Computed values

Formula; Symmetry; Method; Electronic DOS in a window of about ±0.4 eV centered on the Fermi energy [states/eV per atom]
orthorhombic ScAgSn; Amm2, #38; SOGGA; 0.573